Computed values

Within DFT-PBEsol, SiZrO4 (space group Cmmm, orthorhombic) (at 3 GPa) is found to have an enthalpy relative to the P-4m2 structure of -251.1 meV/atom.